DFT results

monoclinic CrPSe3S (C2/m, monoclinic), calculated at 600 K / r²SCAN+rVV10 / lattice thermal conductivity 2.5 W/(m K) / isotopically pure lattice thermal conductivity 2.5 W/(m K) / lattice thermal conductivity in 100 nm grains 1.7 W/(m K) / lattice thermal diffusivity 1.4 mm²/s / isochoric heat capacity 1.79 MJ/(m³ K) / heat capacity weighted anharmonic linewidth percent of frequency 1.9
tetragonal CrPdSbO6 (P4_2nm, tetragonal), calculated at 300 K / r²SCAN+U / lattice thermal conductivity (a) 25 W/(m K) / lattice thermal conductivity (b) 25 W/(m K) / lattice thermal conductivity (c) 37 W/(m K)